DFT results

DFT (r2SCAN) predicts that Mg on Si's site at the perfect 60° dislocation in Si (elemental silicon) (space group Fd-3m) (Burgers vector 1/2⟨110⟩, line along ⟨110⟩, glide plane (111), core structure: glide set, with a 5/7 ring and its core atoms paired along the line, one defect per 15.4 Å of line) (remark: this method missed its lab check; the clean dislocation would itself be charged) has an E_b to the dislocation (E_b > 0 attractive), E_F at midgap, q_core = 0, q_bulk = -1 of 1.74 eV.
DFT (r2SCAN) predicts that S on P's site at the In core of the 90° Shockley partial in InP (indium monophosphide) (space group F-43m) (Burgers vector 1/6⟨112⟩, line along ⟨110⟩, glide plane (111), core structure: glide set, with the double-period reconstruction, one defect per 16.7 Å of line) (remark: this method missed its lab check in Si; includes the potential of a charged line, which depends on the cell) has an E_b to the dislocation (q = +1, E_b > 0 attractive) of 0.54 eV.
DFT (r2SCAN) gives N on As's site at the Ga core of the 30° Shockley partial in GaAs (gallium monoarsenide) (space group F-43m) (Burgers vector 1/6⟨112⟩, line along ⟨110⟩, glide plane (111), core structure: glide set, with its core atoms paired along the line, one defect per 16.0 Å of line) (remark: this method missed its lab check in Si) an E_b to the dislocation (q = 0, E_b > 0 attractive) of 0.44 eV.
DFT-PBEsol predicts that Al on Ta's site at the 1/2⟨111⟩ 71° mixed dislocation in Ta (elemental tantalum) (space group Im-3m) (b = 1/2⟨111⟩, line direction ⟨111⟩, slip plane (110), defect spacing of 8.5 Å along the line) (remark: the same calculation in r2SCAN missed its lab check) has a segregation energy to the dislocation, sign chosen so that positive means attraction of 0.55 eV.
DFT (r2SCAN) predicts that O on Sb's site at the Ga core of the 30° Shockley partial in GaSb (gallium(III) antimonide) (space group F-43m) (Burgers vector 1/6⟨112⟩, line along ⟨110⟩, glide plane (111), core structure: glide set, with its core atoms paired along the line, one defect per 17.3 Å of line) (remark: this method missed its lab check in Si; includes the potential of a charged line, which depends on the cell) has an E_b to the dislocation (E_b > 0 attractive), E_F at midgap, q_core = +1, q_bulk = -1 of 0.95 eV, an E_b to the dislocation (q = +1, E_b > 0 attractive) of 1.03 eV and an E_b to the dislocation (q = -1, E_b > 0 attractive) of 0.65 eV.
DFT (r2SCAN) predicts that S on C's site at the Si core of the Frank partial of vacancy type in SiC (space group P63mc) (4H polytype, Burgers vector 1/4[0001], line along ⟨11-20⟩, fault plane (0001), lowest core structure found, one defect per 12.3 Å of line) (remark: this method missed its lab check in Si) has a dislocation binding energy for a Fermi level 0.57 eV above the valence band maximum, positive if attractive of 1.79 eV and a dislocation binding energy for a Fermi level 1.74 eV above the valence band maximum, positive if attractive of 2.64 eV.
DFT (r2SCAN) predicts that Sn on Al's site at the threading edge (a-type) dislocation in AlN (aluminium nitride) (space group P63mc) (Burgers vector 1/3⟨11-20⟩, line along [0001], glide plane (1-100), core structure: 4 ring, one defect per 10.0 Å of line) (remark: this method missed its lab check in Si; the clean core has a lower form, which was corrected for; the core shifts or is rebuilt, so it depends on the defects' spacing) has a dislocation binding energy for a Fermi level 0.56 eV above the valence band maximum, positive if attractive of 1.61 eV and a dislocation binding energy for a Fermi level 3.09 eV above the valence band maximum, positive if attractive of 3.37 eV.
dielectric-dependent r2SCAN hybrid on r2SCAN geometries predicts that interstitial Li at the Ga core of the Lomer edge dislocation in GaP (gallium monophosphide) (space group F-43m) (Burgers vector 1/2⟨110⟩, line along ⟨110⟩, glide plane (001), core structure: 5/7 ring, one defect per 15.4 Å of line) (remark: the same calculation in r2SCAN missed its lab check in Si; includes the potential of a charged line, which depends on the cell; the crystal between the cell's cores is strongly sheared) has an E_b to the dislocation (q = +1, E_b > 0 attractive) of 0.87 eV.
dielectric-dependent r2SCAN hybrid on r2SCAN geometries predicts that Sn on C's site at the Lomer edge dislocation in C (carbon) (space group Fd-3m) (Burgers vector 1/2⟨110⟩, line along ⟨110⟩, glide plane (001), core structure: 5/7 ring, one defect per 10.1 Å of line) (remark: the same calculation in r2SCAN missed its lab check in Si; the crystal between the cell's cores is strongly sheared) has an E_b to the dislocation (q = 0, E_b > 0 attractive) of 8.93 eV.
HSE06 on r2SCAN geometries gives Cu on Ga's site at the threading edge (a-type) dislocation in GaN (gallium mononitride) (space group P63mc) (Burgers vector 1/3⟨11-20⟩, line along [0001], glide plane (1-100), core structure: 5/7 ring, one defect per 10.4 Å of line) (remark: the same calculation in r2SCAN missed its lab check in Si) a binding energy to the dislocation, positive if they attract, Fermi level 51% of the way up the gap, charge 0 at the core and -1 in the bulk of 2.55 eV and an E_b to the dislocation (q = 0, E_b > 0 attractive) of 3.19 eV.